With DFT (PBEsol), we obtain for the (101) face of Fe₂NdSi₂ (space group I4/mmm, #139) (3.7 Å film) a total magnetic moment per atom of 1.06 μB per atom. Calculations on the (001) face of Mn (space group Pm3̄n, #223) (11.5 Å film) with DFT (PBEsol) (remark: doubtful) yield a total magnetic moment per atom of 0.11 μB per atom.